hybrid DFT (HSE06) run on cubic boron nitride, (Mg_{B}–Be_{B}) defect complex, charge -1, spin 1/2, about Cs symmetry, nucleus: N with 3 B at 1.50 to 1.52 Å and 1 Mg at 1.85 Å, 2.96 Å from the atom with the most spin finished: principal component of A(¹⁴N) with the smallest absolute value = -0.14 MHz, ¹⁴N HFC principal value A_ii (second largest in magnitude) = -0.15 MHz, largest-magnitude principal component of the nitrogen-14 hyperfine interaction = 6.00 MHz, core-polarization contribution to the ¹⁴N isotropic hyperfine coupling constant = -1.91 MHz
hybrid DFT (HSE06) run on α-gallium nitride, (V_{N}–O_{N}) defect complex, charge +1, spin 1/2, about Cs symmetry, nucleus: N with 4 Ga at 1.94 Å, 4.83 Å from the atom with the most spin, mean of 2 alike finished: principal component of A(¹⁴N) with the smallest absolute value = 14.4 MHz, ¹⁴N HFC principal value A_ii (second largest in magnitude) = 14.5 MHz, largest-magnitude principal component of the nitrogen-14 hyperfine interaction = 20.1 MHz, core-polarization contribution to the ¹⁴N isotropic hyperfine coupling constant = -1.61 MHz
hybrid DFT (HSE06) run on 2H-aluminum nitride, (Zn_{Al}–Ti_{Al}) defect complex, charge +1, spin 1/2, about Cs symmetry, nucleus: N with 4 Al at 1.89 to 1.90 Å, 2.93 Å from the atom with the most spin, mean of 2 alike finished: principal component of A(¹⁴N) with the smallest absolute value = -0.04 MHz, ¹⁴N HFC principal value A_ii (second largest in magnitude) = -0.07 MHz, largest-magnitude principal component of the nitrogen-14 hyperfine interaction = 7.43 MHz, core-polarization contribution to the ¹⁴N isotropic hyperfine coupling constant = -2.38 MHz
hybrid DFT (HSE06) run on disilicon dinitride oxide (No. 36), (Al_{Si}–Al_{Si}) defect complex, charge +1, spin 3/2, about C1 symmetry, nucleus: N with 1 Si at 1.74 Å and 2 Al at 1.86 to 1.88 Å, with the most spin finished: principal component of A(¹⁴N) with the smallest absolute value = -3.38 MHz, ¹⁴N HFC principal value A_ii (second largest in magnitude) = -4.33 MHz, largest-magnitude principal component of the nitrogen-14 hyperfine interaction = 33.7 MHz, core-polarization contribution to the ¹⁴N isotropic hyperfine coupling constant = -13.0 MHz